First-principles data

first transition state in the aqueous oxidation of the Si-C bond of Si(OH)2F-CH2SiH3 (a cluster model of SiC or SiCO) by H2O2, 3 further explicit waters, etchant at 1 mol/L, multistep oxidation; at this point: Si-O forms and H transfer; ωB97M-V/SMD//B3LYP-D4; WBI(Si–C_leaving): 0.75; net atomic charge of the silicon centre from intrinsic atomic orbitals: 1.82 e; partial charge on the leaving carbon from intrinsic atomic orbital analysis: -1.12 e; Wiberg bond index of the forming Si–O bond: 0.36